Formula  Symmetry  Method  Mean electron mass [m_e]
rhombohedral Sc2GaAlS6  R3  PW91  0.69